Computed values

At the r2SCAN level, ScPt$_2$Al (Pmmm, no. 47) shows a R at λ = 450 nm of 39 %, a R at λ = 550 nm of 55 %, a R at λ = 633 nm of 60 % and a R at λ = 650 nm of 61 %. According to r2SCAN, Au$_2$InSb (P$\bar{6}$m2, no. 187) has a Fermi-level density of states of 0.32 per eV per atom.